Simulation summary

Ba₄Ce₂In₂O₁₁ (Pm, No. 6) by r2SCAN -> total magnetic moment per atom 0.00 Bohr magnetons per atom